Calculated properties

r²SCAN+rVV10//rev-vdW-DF2 gives the HfF3 adsorbate on the Si termination of HfSi(210) (axis convention b < c < a) (remark: the same calculation in rev-vdW-DF2 missed its lab check on binding energies) a G_ads (harmonic), 10 Pa, 200 °C of -2.19 eV, a G_ads (harmonic), 10 Pa, 300 °C of -1.91 eV and a G_ads (harmonic), 10 Pa, 400 °C of -1.64 eV.